Within PBEsol on HSE06 geometries, a Mg_Al center in 2H-AlN (charge 0, spin 1/2, about C3v symmetry, nucleus: N with 3 Al at 1.84 to 1.88 Å and 1 Mg at 1.99 Å, 3.33 Å from the atom with the most spin, mean of 3 alike) is found to have an isotropic ¹⁴N hyperfine coupling a of 0.81 MHz, an axial ¹⁴N hyperfine coupling b (A∥ = a + 2b) of 2.39 MHz and a net spin on the atom (in its Voronoi cell) of 0.048 electrons. an isolated neutral B–Ga atom pair (pair energy minus the sum of the isolated-atom energies, lowest state found) was studied in scalar-relativistic LDA (remark: not checked against measurements), where its interaction energy (0.35 Å apart) equals 881.5 eV, its interaction energy (0.4 Å apart) equals 637.4 eV, its interaction energy (0.45 Å apart) equals 465.6 eV, its interaction energy (0.5 Å apart) equals 340.7 eV, its interaction energy (0.6 Å apart) equals 186.1 eV and its interaction energy (0.7 Å apart) equals 107.4 eV. Within harmonic transition-state theory on RPBE//rev-vdW-DF2, the CO(a) → C(a) + O(a) step on a NbSi₂(101̄2) slab with Si termination is found to have a log10 of the forward rate constant in s⁻¹ (200 °C) of -3.0, a log10 of the forward rate constant in s⁻¹ (300 °C) of -0.5, a log10 of the forward rate constant in s⁻¹ (400 °C) of 1.3 and a log10 of the reaction probability per collision from the gas (300 °C) of -7.7. Within r2SCAN+rVV10, a free-standing (011) slab of polar orthorhombic (Pca21) ZrO₂ with 16 cation layers (without surface passivation, polar axis along [001], surfaces designated by the film's polarization as cut) (remark: not checked against measurements; the film left that phase as it relaxed, and what it became depends on the search) is found to have a mean bond length in cation layer 1 (counted from the polarization's positive face) of 2.118 Å, a mean bond length in cation layer 2 (counted from the polarization's positive face) of 2.145 Å, a mean bond length in cation layer 3 (counted from the polarization's positive face) of 2.123 Å, a mean bond length in cation layer 4 (counted from the polarization's positive face) of 2.135 Å, a mean bond length in cation layer 5 (counted from the polarization's positive face) of 2.127 Å and a mean bond length in cation layer 6 (counted from the polarization's positive face) of 2.133 Å. Si–I bond scission in adsorbed SiI on Mo(110) with a Si precoverage of 16.9 × 10^14 cm⁻² (cell cross-section 1.12 nm^2) was studied in optB88-vdW//rev-vdW-DF2 (remark: the same calculation in rev-vdW-DF2 missed its lab check on clean surfaces' barriers; the surface itself rearranges; the barrier may be too high, as the path starts above the reactants' lowest state; the saddle has no imaginary mode on a rigid slab), where its activation barrier from the adsorbed reactant equals 0.46 eV. Within r2SCAN on HSE06 geometries, interstitial Mo in monoclinic HfO2 (space group P21/c) (charge -1, spin 1/2, about C1 symmetry) is found to have a net spin on all the Hf atoms of -0.05 electrons, a net spin on all the Mo atoms of 0.86 electrons and a net spin on all the O atoms of 0.19 electrons. CHNH₂* dissociation into NH₂* and CH* on the Al/Ir-terminated IrAl(110) surface was studied in r2SCAN+rVV10//rev-vdW-DF2 (remark: the same calculation in rev-vdW-DF2 missed its lab check), where its activation barrier from the adsorbed reactant equals 1.24 eV. Within r2SCAN meta-GGA, ZrCuSi2 (space group P4/nmm) (r2SCAN structure) is found to have a product ρλ of resistivity and mean free path (constant mean free path, along a) of 13.3 ×10⁻¹⁶ Ω m², a product ρλ of resistivity and mean free path (constant mean free path, along c) of 22.8 ×10⁻¹⁶ Ω m² and a product ρλ of resistivity and mean free path (constant mean free path, from the conductivity's mean over directions) of 15.4 ×10⁻¹⁶ Ω m².